Simulation summary

SevenNet-l3i5+D3(BJ) (machine-learned potential) run on CaZr2TeO8 (Cmmm) finished: frequency of the lowest Γ-point optical mode (negative values denote imaginary frequencies) = 91.75 cm-1